Computed values

According to HSE06 hybrid DFT, Sn5Se5S(010) (C2/m) (8.7 Å thick film) has a density of states within about 0.2 eV of the Fermi level of 0.246 states/eV per atom. According to r²SCAN-L, Rh4Pt5 (I4/mmm) has a density of states within about 0.2 eV of the Fermi level of 1.860 states/eV per atom.